rhombohedral CaHfO₃ (space group R3c) | DFT (r2SCAN) | net magnetization 0.0 μB/atom
hexagonal Hf₆NiAlSb (space group P6̄) | DFT (r2SCAN) | net magnetization 0.0 μB/atom
Ti6Ga2N (space group Fm-3m) | DFT (r2SCAN) (remark: the magnetic order is undecided) | net magnetization 0.1 μB/atom
Na3CuTa4O12 (space group P42/nmc) | DFT (r2SCAN) | net magnetization 0.0 μB/atom
ScZr6N8 (space group Fm-3m) | DFT (r2SCAN) | net magnetization 0.0 μB/atom
monoclinic HfTa₃Ni₃Al₅ (space group Cm) | DFT-PBEsol | net magnetization 0.0 μB/atom
orthorhombic Ti₂AlSi₂ (space group Pmmn) | DFT (r2SCAN) | net magnetization 0.0 μB/atom
DyB2C (space group P42/mbc) | DFT (r2SCAN) (remark: 4f moments left out) | net magnetization 0.0 μB/atom
orthorhombic MnFe (space group Pmma) | DFT (r2SCAN) | net magnetization 0.0 μB/atom
trigonal Ti₃CN (space group P3m1) | r2SCAN+rVV10 (remark: the magnetic order is undecided) | net magnetization 0.0 μB/atom
hexagonal W₄Mn₃Fe₅ (space group P6̄m2) | DFT (r2SCAN) | net magnetization 0.7 μB/atom
orthorhombic HfSi (space group Cmcm) | DFT (r2SCAN) | net magnetization 0.0 μB/atom
tetragonal ZrTiW₈ (space group P4/m) | DFT (r2SCAN) | net magnetization 0.0 μB/atom
CsCl-type MgPd (space group Pm3̄m) | DFT (r2SCAN) | net magnetization 0.0 μB/atom
rhombohedral In₃ClF₂ (space group R3) | r2SCAN+rVV10 | net magnetization 0.0 μB/atom
trigonal Tb₃Zn₂Ga (space group P3̄m1) | DFT (r2SCAN) (remark: 4f moments left out) | net magnetization 0.0 μB/atom
Bi2In2O7 (space group Fd-3m) | DFT (r2SCAN) (remark: the magnetic order is undecided) | net magnetization 0.1 μB/atom
TiTa8V (space group R-3m) | DFT (r2SCAN) (remark: the magnetic order is undecided) | net magnetization 0.0 μB/atom
orthorhombic Ta₃W (space group Immm) | DFT (r2SCAN) | net magnetization 0.0 μB/atom
monoclinic TiTa₃V₃Cr₅ (space group Pm) | DFT (r2SCAN) | net magnetization 0.0 μB/atom
SiO2 (space group Pn-3m) | DFT (r2SCAN) | net magnetization 0.0 μB/atom
LiPaN2 (space group I41/amd) | DFT (r2SCAN) | net magnetization 0.0 μB/atom
rhombohedral Hf₅ZnB₈ (space group R3̄m) | DFT (r2SCAN) | net magnetization 0.0 μB/atom
CoNi3Si8 (space group Pm-3m) | DFT (r2SCAN) | net magnetization 0.0 μB/atom
anti-CdI2-type Ta₂C | DFT (r2SCAN) | net magnetization 0.0 μB/atom
rhombohedral Sc₂Mg₂N (space group R3̄m) | vdW-DF-cx | net magnetization 0.0 μB/atom
cubic LaPt₃ (space group Pm3̄m) | DFT (r2SCAN) | net magnetization 0.0 μB/atom
tetragonal CaCdAsF (space group P4/nmm) | r2SCAN+rVV10 | net magnetization 0.0 μB/atom
tetragonal ZrAl₂Si (space group I4̄m2) | DFT (r2SCAN) | net magnetization 0.0 μB/atom
hexagonal YSc₂B₆ (space group P6/mmm) | DFT (r2SCAN) | net magnetization 0.0 μB/atom
monoclinic Li₃Zn₂Be₈B₃O₁₆ (space group Pc) | DFT (r2SCAN) | net magnetization 0.0 μB/atom
rhombohedral NaNd₃Pt₈ (space group R3m) | DFT (r2SCAN) (remark: 4f moments left out) | net magnetization 0.0 μB/atom